First-principles data

r2SCAN predicts that Er2S3O12 (Pbcn) has a per-atom electron population of the occupied Er(5d) states of 1.2, a centre of gravity of the occupied Er 5d states with respect to the top of the valence band of -4.13 eV, a per-atom electron population of the occupied S(3p) states of 1.2, a centre of gravity of the occupied S 3p states with respect to the top of the valence band of -6.11 eV, a per-atom electron population of the occupied O(2p) states of 4.9 and a centre of gravity of the occupied O 2p states with respect to the top of the valence band of -2.70 eV. r2SCAN gives Ga3Ag2La3 (Cmcm) a per-atom electron population of the occupied La(5d) states of 2.1, a mean energy of the filled lanthanum 5d states measured from the Fermi level of -1.86 eV, a per-atom electron population of the occupied La(4f) states of 0.1, a mean energy of the filled lanthanum 4f states measured from the Fermi level of -1.24 eV, a per-atom electron population of the occupied Ag(4d) states of 9.7 and a mean energy of the filled silver 4d states measured from the Fermi level of -5.09 eV. r2SCAN predicts that InScMnS3 (Cmcm) has a per-atom electron population of the occupied Mn(3d) states of 5.3, a centre of gravity of the occupied Mn 3d states with respect to the top of the valence band of -3.21 eV, a per-atom electron population of the occupied Sc(3d) states of 1.6, a per-atom electron population of the occupied In(5s) states of 1.8, a centre of gravity of the occupied In 5s states with respect to the top of the valence band of -3.49 eV and a per-atom electron population of the occupied In(5p) states of 1.0. r²SCAN+U gives MoTaMgO6 (P42nm) a per-atom electron population of the occupied Ta(5d) states of 2.3, a centre of gravity of the occupied Ta 5d states with respect to the top of the valence band of -4.79 eV, a per-atom electron population of the occupied Mo(4d) states of 3.4, a centre of gravity of the occupied Mo 4d states with respect to the top of the valence band of -4.45 eV, a per-atom electron population of the occupied O(2p) states of 5.0 and a centre of gravity of the occupied O 2p states with respect to the top of the valence band of -3.45 eV.